Calculated properties

- NH2NH adsorbed on the (0001) surface of Ru precovered with 3.1 Me-amd per nm², 1.59 nm² cell, Me-amd: N,N'-dimethylacetamidinate: r2SCAN+rVV10//rev-vdW-DF2 (remark: the same calculation in rev-vdW-DF2 missed its lab check on clean surfaces; the clean surface's cell may differ in width) change in adsorption energy relative to the clean surface (positive = weaker binding) 0.91 eV
- CH3CH(CH3)OH adsorbed on the Mo(110) surface with 2.3 preadsorbed Cp ligands per nm², 1.75 nm² cell: r2SCAN+rVV10//rev-vdW-DF2 (remark: the same calculation in rev-vdW-DF2 missed its lab check on clean surfaces; the clean surface's cell may differ in width) change in adsorption energy relative to the clean surface (positive = weaker binding) 0.24 eV
- Ir(C2H4)2(2,4-pentanedionate) adsorbed on Ir(111) with a precoverage of 5.6 CO per nm², 1.61 nm² cell, acac: acetylacetonate: r2SCAN+rVV10//rev-vdW-DF2 (remark: the same calculation in rev-vdW-DF2 missed its lab check on clean surfaces; it may split as it lands; it binds differently on the clean surface) change in adsorption energy relative to the clean surface (positive = weaker binding) 0.80 eV